First-principles data

- β-Si3N4(0001) with 6.0 NH2 and 6.0 NH per nm², Si atom (in H8NSi3; bonded to 3 H and N; one of 2 alike) of the adsorbed product of the step N-H* + SiH3(NSi2H6) → N-SiH2(NSi2H6)* + H2, coverage 0.67 per nm²: HSE06 ΔSCF on r2SCAN+rVV10 geometries (remark: not checked against measurements; the product may have lower forms) Si 2p3/2 XPS chemical shift vs. the Si atom bonded to 3 H and N in the free SiH3(NSi2H6) molecule -1.45 eV
- surface-hydroxylated bixbyite-structured In2O3(111) bearing 3.4 bridge-bonded OH per nm², Si atom (in C4H12NSi; bonded to 2 H and N, and to O of the surface) of the adsorbed product of the step O-H* + SiH2(NEt2)2 → O-SiH2(NEt2)* + HNEt2, coverage 0.56 per nm²: PBEsol ΔSCF on r2SCAN+rVV10 geometries (remark: not checked against measurements; the product may have lower forms) Si 2p3/2 XPS binding-energy shift referenced to Si bonded to 2 H and 2 N in gaseous H2Si[N(C2H5)2]2 -0.90 eV
- pristine anatase TiO2(101), Si atom (bonded to O and 3 C) of intact adsorbed SiMe3(OMe), coverage 0.86 per nm²: PBEsol ΔSCF on r2SCAN+rVV10 geometries (remark: not checked against measurements) core-level Si 2p3/2 binding-energy shift (relative to Si bonded to O and 3 C in gaseous SiMe3(OMe)) 0.33 eV
- clean Cu2O(111), Si atom (in C3H7Cl2Si; bonded to C and 2 Cl, and to O of the surface) of reacted Si(nPr)Cl3 (split into C3H7Cl2Si (on Cu and O) and Cl (on Cu)), coverage 0.81 per nm²: PBEsol ΔSCF on r2SCAN+rVV10 geometries (remark: not checked against measurements; another termination may be more stable; the surface is metastable, as it has a lower form; includes a rearrangement of the slab; other products may be lower; less sure, as electrons probably drifted into a level that the hole pulls down) core-level Si 2p3/2 binding-energy shift (relative to Si bonded to C and 3 Cl in gaseous Si(nPr)Cl3) -1.09 eV
- uncovered (110) face of tungsten, Si atom (bonded to N and H, and to 3 W of the surface) of intact adsorbed SiH3(NiPr2), coverage 0.88 per nm²: RPBE ΔSCF on r2SCAN+rVV10 geometries (remark: not checked against measurements; partly dissociated, with a bond stretched by over 18%; at best metastable, as a reacted form is lower) vacuum-referenced Si 2p3/2 BE shift (adsorbate-free substrate's work function added) from the gas-phase SiH3(NiPr2) value for Si with bonds to 3 H and N -1.29 eV
- bare, unpassivated (-111) surface of the monoclinic polymorph of HfO2, Si atom (in Cl3Si; bonded to 3 Cl, and to O of the surface) of the adsorbed product of the step SiCl4 → SiCl3* + Cl*, coverage 0.76 per nm²: r2SCAN ΔSCF on r2SCAN+rVV10 geometries (remark: not checked against measurements; the product may have lower forms) Si 2p3/2 core-level shift with respect to Si bound to 4 Cl atoms in gaseous SiCl4 -1.38 eV, Si 2p3/2 initial-state shift vs. Si bound to 4 Cl in SiCl4(g) -0.36 eV, screening contribution to the Si 2p3/2 binding energy shift with respect to Si bound to 4 Cl atoms in gaseous SiCl4 -1.02 eV
- Si(111), with one Cl on each top Si atom, Si atom (in SiH3; bonded to 3 H, and to Cl of the surface) of reacted Si2H6 (split into SiH3 (on Si) and ClH3Si (with Cl from the slab, with no bond to the surface)), coverage 0.87 per nm²: HSE06 ΔSCF on r2SCAN+rVV10 geometries (remark: not checked against measurements; other products may be lower) BE(Si 2p3/2) − BE(Si 2p3/2, Si bonded to 3 H and Si in Si2H6 gas) 0.46 eV
- NH2/H-terminated AlN(10-10) (one NH2 on each top-layer Al, one H on each top-layer N), Si atom (in Cl3Si; bonded to 3 Cl, and to 2 N of the surface) of the adsorbed product of the step N-H* + SiCl4 → N-SiCl3* + HCl, coverage 1.08 per nm²: PBEsol ΔSCF on r2SCAN+rVV10 geometries (remark: not checked against measurements; the product may have lower forms) Si 2p3/2 core-level shift with respect to Si bound to 4 Cl atoms in gaseous SiCl4 -3.83 eV